LaBr$_{2}$Cl (#63) by GW (G0W0@HSE06) → computed band gap E$_{g}$ 5.76 eV
Sc$_{3}$InN$_{4}$ (scandium indium nitride) (#139), +2% [001] uniaxial strain by r²SCAN0 → computed band gap E$_{g}$ 2.54 eV
SrCaZnBi2 (Cmc21) by BEEF-vdW (remark: doubtful: the gap is so narrow that the bands may be crossed or inverted) → computed band gap E$_{g}$ 0.11 eV
PbS$_{2}$ (lead sulfide) (#58), constrained to the PbSe$_{2}$ lattice by mBJ → computed band gap E$_{g}$ 1.74 eV
GaSb3As4 (P-3m1), on the lattice of GaAl3As4 by DFT-PBEsol → computed band gap E$_{g}$ 0.00 eV
Li$_{3}$AsSe$_{3}$S (#8), constrained to the Li$_{3}$SbSe$_{3}$S lattice by RS-DDH → computed band gap E$_{g}$ 2.99 eV
KNaHfF$_{6}$ (potassium sodium hafnium fluoride) (#149) by hybrid DFT (HSE06) → computed band gap E$_{g}$ 9.28 eV
GaAl$_{2}$P$_{2}$Sb (#119) by HSE12 → computed band gap E$_{g}$ 1.84 eV
TaNb$_{5}$S$_{6}$ (tantalum niobium sulfide) (#162), ε$_{biax}$ = +3% in the (0001) plane, all other strains zero by LDA (VWN) → computed band gap E$_{g}$ 0.00 eV
Ti-Mn-Rh-Sn compound TiMnRhSn (#216) by vdW-DF3-opt1 (remark: doubtful: the gap is so narrow that the bands may be crossed or inverted) → computed band gap E$_{g}$ 0.02 eV
CaGeP$_{2}$O$_{8}$ (#12) by hybrid DFT (HSE06) → computed band gap E$_{g}$ 6.26 eV
Cs$_{2}$SnBrCl$_{3}$I$_{2}$ (#42), +2% equibiaxial strain in (100) by DD-RSH-CAM → computed band gap E$_{g}$ 3.45 eV